Computed values

* Gd on BP(001): r2SCAN meta-GGA interfacial energy γ -0.920 J m⁻²
* Al0.25Ga0.75As0.25Sb0.75/In0.8125Al0.0625Ga0.125As on InP(001): HSE06 + spin-orbit coupling conduction band lineup (In0.8125Al0.0625Ga0.125As measured from Al0.25Ga0.75As0.25Sb0.75) -0.966 eV, valence band lineup (Al0.25Ga0.75As0.25Sb0.75 measured from In0.8125Al0.0625Ga0.125As) 0.490 eV, calculated E_g(Al0.25Ga0.75As0.25Sb0.75) 0.999 eV, calculated E_g(In0.8125Al0.0625Ga0.125As) 0.522 eV